DFT results

Formula & Space group & Method & Formation energy per atom [eV/atom] & experiment \\
\hline
Cu6NiS7 & P3m1 & DFT-r2SCAN & -0.3 & - \\
tetragonal Ag(BF$_{4}$)F & P4/n, no. 85 & DFT-r2SCAN & -2.3 & - \\
hexagonal calcium disilicide & P6$_{3}$/mmc, no. 194 & DFT-r2SCAN & -0.4 & CaSi2 (C12, R-3m): formation enthalpy = -151 kJ/mol (298 K) \\
trigonal sodium actinium gold oxide (Na$_{2}$AcAuO$_{2}$) & P$\bar{3}$m1, no. 164 & DFT-r2SCAN & -1.8 & - \\
rhombohedral rubidium iridium oxide (RbIrO$_{2}$) & R$\bar{3}$m, no. 166 & DFT-r2SCAN & -1.1 & - \\
cubic elemental iodine & Pm$\bar{3}$m, no. 221 & DFT-PBE & 0.3 & - \\
Co3V2O9 & P-1 & DFT-r2SCAN & -1.8 & - \\
hexagonal calcium indium aluminum phosphide (CaInAlP$_{2}$) & P6$_{3}$mc, no. 186 & DFT-r2SCAN & -0.8 & - \\
orthorhombic Li$_{9}$Ni$_{2}$O$_{4}$F$_{5}$ & Immm, no. 71 & r2SCAN+rVV10 & -2.4 & - \\
rhombohedral magnesium titanium hydride (MgTi$_{2}$H$_{7}$) & R$\bar{3}$m, no. 166 & DFT-PBE & -0.3 & - \\
tetragonal thorium iridium platinum silicide (ThIrPtSi$_{2}$) & P4/nmm, no. 129 & DFT-r2SCAN & -1.2 & - \\
LuCu5S4 & C2/c & DFT-PBE & -0.6 & - \\
tetragonal lutetium ruthenium silicide (LuRu$_{2}$Si$_{2}$) & I4/mmm, no. 139 & DFT-r2SCAN & -0.9 & - \\
Na3MnAgBi2 & C2 & r2SCAN+rVV10 & -0.2 & - \\
orthorhombic thallium tantalum sulfide (TlTaS$_{3}$) & Cmc2$_{1}$, no. 36 & DFT-r2SCAN & -0.9 & - \\
tetragonal strontium diazide & I422, no. 97 & r2SCAN+rVV10 & -0.3 & Sr(N3)2 (Fddd): formation enthalpy = 0.013 eV/atom (298 K) \\